[r²SCAN+rVV10] Zn/Nb-substituted SrTiO3 in the perovskite structure (1 Ti-site Zn and 2 Ti-site Nb per 8 f.u.), stress-free P1 cell, most stable ordering found, pseudocubic frame with a ≤ b ≤ c (remark: this method missed its lab check; functionals give different space groups; the cell is polar, so this may be a frozen ferroelectric's response; omits the quantum motion that keeps real SrTiO3 non-polar): soft-mode frequency (E ∥ a) = 39 cm⁻¹, b-axis soft-mode frequency = 39 cm⁻¹, soft phonon frequency for polarization along c = 97 cm⁻¹, soft-mode dielectric strength normalised to the sum over all polar phonons (E ∥ a) = 0.10, soft-mode share of the b-axis lattice permittivity = 0.11, relative weight of the soft mode in the phonon part of the permittivity (E ∥ c) = 0.11
[PBEsol] rutile TiO2 with 4 Al for Ti and 2 O vacancies in 8 formula units, lowest arrangement found, stress-free, space group P1, the ideal rutile cell's axes a ≤ b (remark: the same calculation in r2SCAN+rVV10 missed its lab check; the rutile cell is probably only metastable; undoped rutile TiO2 comes out much too soft): soft-mode frequency (E ∥ a) = 130 cm⁻¹, b-axis soft-mode frequency = 112 cm⁻¹, soft phonon frequency for polarization along c = 380 cm⁻¹, soft-mode dielectric strength normalised to the sum over all polar phonons (E ∥ a) = 0.18, soft-mode share of the b-axis lattice permittivity = 0.27, relative weight of the soft mode in the phonon part of the permittivity (E ∥ c) = 0.13
[r²SCAN+rVV10] LaLuO3 in its perovskite form, coherently strained (001) film, biaxial ε∥ = +3%, P21/m symmetry, referred to pseudocubic axes with b ≥ a (remark: this method missed its lab check; r2SCAN+rVV10 missed a lab check of how strain shifts anatase's soft mode): soft-mode frequency (E ∥ a) = 72 cm⁻¹, b-axis soft-mode frequency = 73 cm⁻¹, soft phonon frequency for polarization along c = 123 cm⁻¹, soft-mode dielectric strength normalised to the sum over all polar phonons (E ∥ a) = 0.19, soft-mode share of the b-axis lattice permittivity = 0.30, relative weight of the soft mode in the phonon part of the permittivity (E ∥ c) = 0.18
[LDA] perovskite cell of 8 SrTiO3 units with 3 of its strontium atoms replaced by calcium, one special quasirandom structure relaxed to zero stress, space group Pm, pseudocubic a ≤ b ≤ c (remark: the same calculation in r2SCAN+rVV10 missed its lab check; the perovskite cell's tilts and polarity may come from its cation order; the cell is polar, so this may be a frozen ferroelectric's response; omits the quantum motion that keeps real SrTiO3 non-polar): soft-mode frequency (E ∥ a) = 83 cm⁻¹, b-axis soft-mode frequency = 110 cm⁻¹, soft phonon frequency for polarization along c = 88 cm⁻¹, soft-mode dielectric strength normalised to the sum over all polar phonons (E ∥ a) = 0.67, soft-mode share of the b-axis lattice permittivity = 0.13, relative weight of the soft mode in the phonon part of the permittivity (E ∥ c) = 0.13